Calculated properties

a mean-field microkinetic model on RPBE//rev-vdW-DF2 (worse than guessing on published processes) gives thermal ALD of Rh on Rh(211) from Rh(cod)Cp, then O3, then H2 (doses: 10 Pa for 2 s then 100 Pa for 10 s then 100 Pa for 10 s, with 5 s purges, cod: 1,5-cyclooctadiene) (remark: this model missed its lab check; every site acts as a step edge in the model; the precursor already loosens a ligand as it lands; the model has no sink for the precursor's carbon, so any that stays limits growth; saturation is unsure, as dense layers rebuild the surface; etching; that may be false, as this functional puts deposition too far uphill; the outcome rests on a by-product's vapour pressure, which is very unsure; etching may be this functional's error) a net number of Rh atoms deposited per unit area per cycle at 400 °C of -3.0 atoms/nm².